At the r2SCAN+SOC level, HgVSbCl6 (P312) shows a magnetocrystalline anisotropy constant of 0.042 MJ/m³ and a magnetocrystalline anisotropy energy of 0.078 meV per magnetic atom.
At the r2SCAN+SOC level, Hf2CoGa (#11) shows a magnetocrystalline anisotropy constant of 0.21 MJ/m³ and a magnetocrystalline anisotropy energy of 0.089 meV per magnetic atom.
According to r2SCAN+SOC, VFe3Si2 (P-3m1) has a magnetocrystalline anisotropy constant of 0.017 MJ/m³ and a magnetocrystalline anisotropy energy of 0.0034 meV per magnetic atom.
At the r2SCAN+SOC level, Co2Ni9Pd (#123) shows a magnetocrystalline anisotropy constant of -1.23 MJ/m³ and a magnetocrystalline anisotropy energy of -0.092 meV per magnetic atom.
According to r2SCAN+SOC, MnFeAs (#189) has a magnetocrystalline anisotropy constant of 0.042 MJ/m³ and a magnetocrystalline anisotropy energy of 0.0056 meV per magnetic atom.
At the r2SCAN+SOC level, ZnRu2O6 (#136) shows a magnetocrystalline anisotropy constant of -2.60 MJ/m³ and a magnetocrystalline anisotropy energy of -0.77 meV per magnetic atom.
According to r2SCAN+SOC, KTiS2 (#166) has a magnetocrystalline anisotropy constant of -0.028 MJ/m³ and a magnetocrystalline anisotropy energy of -0.014 meV per magnetic atom.
According to r2SCAN+SOC, V8Fe (I4/mmm) has a magnetocrystalline anisotropy constant of 0.024 MJ/m³, a magnetocrystalline anisotropy energy of 0.0035 meV per magnetic atom, an anisotropy field of 0.29 T, a κ (magnetic hardness) of 0.83 and a BH_max limit of 9 kJ/m³.
According to r2SCAN+SOC, SrFeGe (#129) has a magnetocrystalline anisotropy constant of 0.15 MJ/m³ and a magnetocrystalline anisotropy energy of 0.066 meV per magnetic atom.
At the r2SCAN+SOC level, Fe6Zn2Ga (#12) shows a magnetocrystalline anisotropy constant of 0.15 MJ/m³, a magnetocrystalline anisotropy energy of 0.017 meV per magnetic atom, an anisotropy field of 0.23 T, a κ (magnetic hardness) of 0.27 and a BH_max limit of 249 kJ/m³.
At the r2SCAN+SOC level, NiPt8 (#139) shows a magnetocrystalline anisotropy constant of 0.12 MJ/m³, a magnetocrystalline anisotropy energy of 0.097 meV per magnetic atom and a spin magnetization of 0.22 T.
At the r2SCAN+SOC level, NiTiVS4 (Imma) shows a magnetocrystalline anisotropy constant of 0.12 MJ/m³ and a magnetocrystalline anisotropy energy of 0.045 meV per magnetic atom.